| Crystal | Symmetry | Case | Theory | Remark | Result |
|---|---|---|---|---|---|
| Al2PAs | - | (110)-oriented slab, around 8 angstroms thick, outermost arsenic swapped out for nitrogen | HISS+SOC | - | calculated lowest direct band-gap energy E_dir 2.322 eV |
| Lu6Zn5Si (lutetium zinc silicide) | Cmmm, #65 | - | r²SCAN | - | D(E) averaged from about 0.4 eV below to about 0.4 eV above EF 0.553 states/eV per atom |
| Cd3Hg2STe4 | R3m, #160 | (11-20)-oriented surface, film thickness 6.8 Å | GGA-PBEsol | - | ionization energy 5.20 eV |
| L12 NbCo3 | Pm-3m, #221 | - | BEEF-vdW | - | calculated Eg 0.00 eV |
| Tl2MnBr4Cl2 | I4/mmm | - | LDA | - | CBM effective mass 0.45 m0 |
| Y6ScAlN8 (yttrium scandium aluminum nitride) | P2/m, #10 | neutral N monovacancy (V_N) (site 1 of 4), 32-atom supercell, elemental reference states | SOGGA | doubtful: it includes the strain energy of another functional's geometry | energy of formation 2.70 eV |
| K6H4ClF | C2/m, #12 | - | HISS | - | bulk modulus B0 17 GPa |
| B6PAs3Sb2 | P3m1, #156 | neutral interstitial O (O_i), 48-atom supercell | HSE06 | - | calculated largest energy gap near the Fermi level 0.666 eV; calculated electronic gap between occupied and empty levels 0.666 eV |